Computed values

crystal  case  method  remark  anharmonicity-corrected wavenumber (Morse model) [cm-1]
SiO2(101) (α-cristobalite, 4.9 single silanols/nm²)  band of the O-H stretch of weakly hydrogen-bonded OH bonded to Al and Si (one mode per cell) at the reacting site before the step Al-O-H* + Hf(NMe2)4 → Al-O-Hf(NMe2)3* + HNMe2 (earlier: AlMe3 monomer binds at O-H and loses Me as CH4, then H2O replaces the grafted group's Me with OH, releasing CH4 (twice)), A_cell = 1.6 nm²  r²SCAN+rVV10  such values missed their lab check in r2SCAN+rVV10; rough for a hydrogen-bonded group  3394
β-Si3N4(10-10) surface terminated with 4.5 NH2 and 4.5 NH per nm²  band of the antisymmetric N-H stretch of hydrogen-bonded NH2 bonded to Si (one mode per cell) at the reacting site after the step N-H* + SiMe3(NMe2) → N-SiMe3* + HNMe2, A_cell = 1.3 nm²  r²SCAN+rVV10  such values missed their lab check in r2SCAN+rVV10; the product may have lower forms; rough for a hydrogen-bonded group  3396